ωB97X-D3(BJ) gives the reactant complex of the gas-phase abstraction Al(CH3CH(CH3)O)(CH3)2 + O → Al(CH3CH(CH2)O)(CH3)2 + OH (triplet) an entropy relative to the separated reactants at 298 K and 1 bar of -120.7 J/(mol K), a r_Al–O (extra reactant–reactant bond) of 1.76 Å, an Al-O Mayer bond order (extra bond between the reactants) of 1.06, a Hirshfeld fragment charge (first reactant) of 0.30 e and a spin density summed over the first reactant's atoms of 1.04.